[DFT (PBEsol)] GeZrBi2Br2, 2D slab, cell parameters taken from HfZrBi2Br2 (remark: doubtful): electronic density of states near the Fermi level (within about 0.2 eV) = 0.537 states/eV per atom
[DFT (PBEsol)] W2Si3C5 (R3m, No. 160): electronic density of states near the Fermi level (within about 0.2 eV) = 0.274 states/eV per atom
[DFT (PBEsol)] rock-salt TiN (Fm-3m): electronic density of states near the Fermi level (within about 0.2 eV) = 0.402 states/eV per atom, Fermi velocity averaged over the Fermi surface = 7.314 10⁵ m/s, shear modulus (VRH average) = 201.0 GPa, Hill Young's modulus E_H = 493.1 GPa, second-order elastic constant C11 = 641.8 GPa, second-order elastic constant C12 = 130.5 GPa [measured: shear modulus = 173 GPa (Brillouin scattering), Young's modulus = 343 GPa, C11 = 625 GPa (cubic), C12 = 171 GPa (cubic)]
[DFT (r2SCAN)] GeSi2C2Sn (Imm2, No. 44), uniaxial strain ε = +0.5% along [010]: electronic density of states near the Fermi level (within about 0.2 eV) = 0.236 states/eV per atom
[DFT (PBEsol)] Sn2Na2O5 (P4/mmm, No. 123) (remark: doubtful): electronic density of states near the Fermi level (within about 0.2 eV) = 0.063 states/eV per atom
[DFT (r2SCAN)] ordered Cd0.5Hg0.5S (P4/mmm, No. 123): electronic density of states near the Fermi level (within about 0.2 eV) = 0.212 states/eV per atom, Fermi velocity averaged over the Fermi surface = 4.831 10⁵ m/s
[DFT (PBE)] Mn2Ag3Ni3 (P-4m2) (remark: doubtful): electronic density of states near the Fermi level (within about 0.2 eV) = 0.323 states/eV per atom, spin polarization ratio near the Fermi energy = 17.72 %
[DFT-LDA] Na6CS (Pmmm), at 4.5 GPa: electronic density of states near the Fermi level (within about 0.2 eV) = 0.294 states/eV per atom